Simulation summary

PET-MAD-S 1.6 (machine-learned potential) run on Pd6Ge2Si (space group P-6, no. 174), (0001) in-plane biaxial strain of -2.4% finished: energy relative to the unstrained cell = 5.459 meV/atom, mean in-plane stress, positive in tension = -2.636 GPa
PET-OMAD-S (machine-learned potential) run on TiMo3Ge8 (space group Pm, no. 6), -2% axial strain in the [100] direction finished: energy relative to the unstrained cell = 4.040 meV/atom, uniaxial stress, positive in tension = -4.191 GPa
CHGNet 0.3.0 (machine-learned potential) run on Cd2Ta2O7 (space group Fd-3m), -1.5% biaxial strain in the (001) plane finished: energy relative to the unstrained cell = 4.687 meV/atom, mean in-plane stress, positive in tension = -3.777 GPa
GFN1-xTB (tight binding) run on Bi2Se (space group I41/amd), +1% uniaxial strain along [001] finished: energy relative to the unstrained cell = 0.787 meV/atom, uniaxial stress, positive in tension = 0.794 GPa
r2SCAN run on LiNa2CuSe2 (space group P-6m2, no. 187), (0001) in-plane biaxial strain of -0.5% finished: energy relative to the unstrained cell = 0.393 meV/atom, mean in-plane stress, positive in tension = -0.639 GPa
MACE-MPA-0 (machine-learned potential) run on ordered Ta0.5Nb0.5Al3 (space group Cmmm, no. 65), (010)-plane biaxial strain: -2.25%, cell clamped out of plane finished: energy relative to the unstrained cell = 21.77 meV/atom, mean in-plane stress, positive in tension = -10.65 GPa
PBEsol run on ZnGaPS (space group R3m), -1.5% biaxial strain in the (0001) plane, other dimensions held finished: energy relative to the unstrained cell = 6.150 meV/atom, mean in-plane stress, positive in tension = -3.216 GPa
PBEsol run on Cd2PI (space group R3m), -1.5% biaxial strain in the (0001) plane finished: energy relative to the unstrained cell = 4.799 meV/atom, mean in-plane stress, positive in tension = -1.627 GPa
WC run on ordered Mg0.5Zn0.5O (space group P-4m2, no. 115), (001) in-plane biaxial strain of -0.5% finished: energy relative to the unstrained cell = 0.247 meV/atom, mean in-plane stress, positive in tension = -0.433 GPa
PET-OMat-S (machine-learned potential) run on akimotoite (magnesium metasilicate), (0001)-plane biaxial strain: -3%, cell clamped out of plane finished: energy relative to the unstrained cell = 29.98 meV/atom, mean in-plane stress, positive in tension = -18.78 GPa
r2SCAN run on TaNbO5 (space group Cm, no. 8), (001) in-plane biaxial strain of -2.25% (remark: doubtful) finished: energy relative to the unstrained cell = 9.570 meV/atom
SevenNet-l3i5 (machine-learned potential) run on ordered CoGe0.25Si0.75 (space group P21, no. 4), +4.5% [100]/[010] shear strain finished: energy relative to the unstrained cell = 6.302 meV/atom, shear stress = 3.951 GPa
MACE-MPA-0+D3(BJ) (machine-learned potential) run on ordered In0.6Ga0.4As (space group Cm, no. 8), (100) in-plane biaxial strain of -1% finished: energy relative to the unstrained cell = 1.592 meV/atom, mean in-plane stress, positive in tension = -0.985 GPa
SevenNet-l3i5 (machine-learned potential) run on FeCoPtNi (space group Pmmm), +4.5% shear strain between [010] and [100] finished: energy relative to the unstrained cell = 9.043 meV/atom, shear stress = 5.255 GPa
PET-OMat-S (machine-learned potential) run on MoPdGe (space group P-62m, no. 189), (10-10)-plane biaxial strain: +3%, cell clamped out of plane finished: energy relative to the unstrained cell = 32.71 meV/atom, mean in-plane stress, positive in tension = 10.40 GPa
PET-OMat-S (machine-learned potential) run on MoWRu4Co2 (space group P-6m2), +2% biaxial strain in the (0001) plane finished: energy relative to the unstrained cell = 13.63 meV/atom, mean in-plane stress, positive in tension = 7.581 GPa